Computed values

## MnTcO$_3$ (R32)
r2SCAN+U results
largest site-resolved magnetic moment: 4.09 μ_B
saturation magnetization: 0.00 T
ferromagnetic stabilization energy relative to the lowest competing magnetic order: -186.7 meV per magnetic atom

## Ba$_8$Mn$_{13}$Pd$_3$O$_{40}$ (P2/m)
r2SCAN+U results
remark: the magnetic order is undecided
largest site-resolved magnetic moment: 2.67 μ_B
saturation magnetization: 0.31 T
ferromagnetic stabilization energy relative to the lowest competing magnetic order: -44 meV per magnetic atom

## CrVTe2I (Pnma)
DFT-r2SCAN results
largest site-resolved magnetic moment: 3.33 μ_B
saturation magnetization: 0.50 T
ferromagnetic stabilization energy relative to the lowest competing magnetic order: 13.7 meV per magnetic atom

## K$_2$VBr$_2$Cl$_4$ (I4/m)
r2SCAN+U results
remark: the magnetic order is undecided
largest site-resolved magnetic moment: 0.99 μ_B
saturation magnetization: 0.05 T
ferromagnetic stabilization energy relative to the lowest competing magnetic order: 0.0 meV per magnetic atom

## KMn$_2$Zn$_2$As$_3$ (P$\bar{4}$m2)
DFT-r2SCAN results
largest site-resolved magnetic moment: 3.99 μ_B
saturation magnetization: 0.00 T
ferromagnetic stabilization energy relative to the lowest competing magnetic order: -235.4 meV per magnetic atom

## RbFeSBr₂ (Immm)
r2SCAN+rVV10 results
largest site-resolved magnetic moment: 3.38 μ_B
saturation magnetization: 0.00 T
ferromagnetic stabilization energy relative to the lowest competing magnetic order: -378 meV per magnetic atom

## CrAt3 (R-3)
r2SCAN+rVV10 results
largest site-resolved magnetic moment: 3.23 μ_B
saturation magnetization: 0.24 T
ferromagnetic stabilization energy relative to the lowest competing magnetic order: 8 meV per magnetic atom

## LaCrSe$_3$ (Pnma)
DFT-r2SCAN results
largest site-resolved magnetic moment: 2.93 μ_B
saturation magnetization: 0.30 T
ferromagnetic stabilization energy relative to the lowest competing magnetic order: 7.1 meV per magnetic atom